Within HSE06 ΔSCF on r2SCAN geometries, an aluminum-for-zirconium substitution (Al_Zr) in baddeleyite (zirconium(IV) oxide) (charge -1, atom: Zr with 7 O at 2.06 to 2.31 Å, 3.6 Å from the defect) (remark: such values missed their lab check, which had only other elements) is found to have a Zr 3d binding energy shift with respect to the pristine bulk of -0.39 eV.